Computed values

[r2SCAN] WSi2 (space group I4/mmm, tetragonal), C11b structure, (110)[1-11] shear at a constant hydrostatic pressure of 8 GPa, other stress components relaxed, stress and strain relative to the hydrostatic state: smallest tungsten–silicon separation at maximum stress between atoms that were neighbours at zero strain = 2.51 Å, maximum W–Si bond length at peak stress (bonds as defined in the unstrained crystal) = 2.91 Å, smallest silicon–silicon separation at maximum stress between atoms that were neighbours at zero strain = 2.5 Å, longest Si–Si bond length at peak stress (bonds as defined in the unstrained crystal) = 2.93 Å